Simulation summary

Task: estimate the rev-vdW-DF2//r2SCAN+rVV10 result for the reaction NH2(surface) + 1/2 Br2(g) → Br(surface) + 1/2 N2(g) + H2(g) on AlN(10-10), with one NH2 on each top Al and one H on each top N, after replacing 4.3 NH2 per nm² by Br (0.93 nm² cell) (remark: not checked against measurements).
Answer: mean ΔE_rxn from zero up to this coverage -0.41 eV

Task: estimate the RPBE + harmonic transition-state theory on rescaled r2SCAN geometries and vibrations result for one argon atom introduced into the amorphous WN structure (mean across supercells, quantum tunneling not included) (remark: not checked against measurements; a most stable site has a host atom moved to another place, and a lower one may have been missed; leaves out a cell with no converged saddle; for H in metallic glasses such barriers are mostly above the measured ones; a learned potential made the glass; may be off by several orders of magnitude).
Answer: common logarithm of the diffusion coefficient D (m² s⁻¹) at 25 °C -82.2, common logarithm of the diffusion coefficient D (m² s⁻¹) at 100 °C -67.1 and common logarithm of the diffusion coefficient D (m² s⁻¹) at 400 °C -40.3

Q: What does HISS give for a Si vacancy with N in place of C beside it near the interface of nitrided SiO2 on the polar faces of 4H-SiC (3.2 Å into the 4H-SiC from interface 1, the Si face, (0001), of 4H-SiC against nitrided SiO2) (remark: one site in one model; the same calculation in HSE06 missed its lab check)?
A: The ε(-1/-2) − E_VBM, 4H-SiC is 2.58 eV and the ε(-2/-3) − E_VBM, 4H-SiC is 3.19 eV.

Q: What does TASK on r2SCAN+rVV10 geometries give for a shorted capacitor of polar (Pca21) HfO2 (111) between Ru(0001) electrodes (6 cation planes thick, hcp Ru strained to fit the film, abrupt single-domain model, polarization counted from cubic fluorite, with 1/2 F added for each outermost cation at its top interface, at the bottom electrode) (remark: the same calculation in r2SCAN+rVV10 missed its lab check; includes any change in the interface's bonding)?
A: The Φ_n(P away from electrode) − Φ_n(P toward electrode) is -0.19 eV.

Task: estimate the DD-r2SCAN result for H_i-F_O in HZO (HfZrO4) (Pc) (O position, neighbour shell 1 Hf + 2 Zr averaging 2.11 Å, spin moment 1 μB at q = -1, 0 μB at q = -2) (remark: one charge is never the lowest (negative U); one vibration describes it poorly; the host also self-traps holes; such values missed their lab check).
Answer: emission linewidth at 0 K for hole capture by the -2 charge state 0.44 eV

Q: What does r2SCAN-D4/SMD//B3LYP-D4 give for the aqueous cleavage of the Si-O bond of SiF-O at a bridgehead of the cage Si(OSiH2O)3SiH (a cluster model of SiO2) by HF (1 M etchant, 3 more waters treated explicitly, associative channel) (remark: this method missed its lab check)?
A: The free energy of activation ΔG_act (25 °C, max. rise from reactants or any prior minimum) is 53.1 kJ/mol and the log₁₀(k_TST/s⁻¹) per bond (25 °C, [etchant] = 1 M) is 3.5.

Task: estimate the LAK on r2SCAN geometries result for a Zn atom (bonded to 4 O; 2.86 Å from the defect) at an O vacancy holding one H (charge +1; as H on metal; the missing O was bonded to 2 In and 2 Zn; nearest metals Zn at 1.8 Å, In at 2.2 Å, In at 2.2 Å, Zn at 2.9 Å and Zn at 3.5 Å) in amorphous InGaZnO_x (In/Ga/Zn molar ratio 5/1/3) (remark: such values missed their lab check; a learned potential made the glass).
Answer: ⁶⁷Zn quadrupolar coupling constant C_Q 21.5 MHz

Task: estimate the r2SCAN molecular dynamics result for one impact of a neutral 25 eV Ar atom on free monolayer of h-BN (incident along the normal, on a line that passes 0.71 Å from B at the top and 0.73 Å from N at the top, slab at 0 K, depths below the host's highest atom, negative above it) (remark: one trajectory, not a mean).
Answer: kinetic energy of the substrate at t = 1.2 fs 0.00 eV, kinetic energy of the substrate at t = 7.1 fs 0.00 eV, kinetic energy of the substrate at t = 13 fs 0.05 eV, kinetic energy of the substrate at t = 20.4 fs 2.18 eV, kinetic energy of the substrate at t = 24.6 fs 6.74 eV and kinetic energy of the substrate at t = 42.6 fs 10.40 eV